Calculated properties

- MoO2Cl2* dissociation to MoOCl2* + O* on Al/Mo(321) with 5.4 Al atoms/nm², 1.11 nm² cell: harmonic transition-state theory on r2SCAN+rVV10//rev-vdW-DF2 (remark: the same calculation in rev-vdW-DF2 missed its lab check on clean surfaces' barriers; may be too fast, as any rise to the separated fragments isn't counted) log10 of the reaction probability per collision from the gas (300 °C) 0.0